Simulation summary

lead metastannate (space group R-3c, no. 167), 6 GPa
functional: hybrid DFT (HSE06)
remark: doubtful: it includes the strain energy of another functional's geometry
enthalpy relative to the Fd-3m phase: -159.6 meV atom⁻¹